[r2SCAN molecular dynamics] initially bare β-Si3N4(10-10), then modified (added HF: 0.8 per nm²), recoil ejection of NH from the surface, T = 0 K, supercell area 1.32 nm², outward normal recoil of the whole NH species, with its N atom 2.06 Å deeper than the topmost atom and 2 N–Si bonds to the surface (remark: not checked against measurements): kinetic energy left in the outward centre-of-mass motion of NH once free of the surface, estimated for a recoil of 9.198 eV = 0.41 eV, kinetic energy left in the outward centre-of-mass motion of NH once free of the surface, estimated for a recoil of 9.419 eV = 0.79 eV, kinetic energy left in the outward centre-of-mass motion of NH once free of the surface, estimated for a recoil of 10.13 eV = 1.98 eV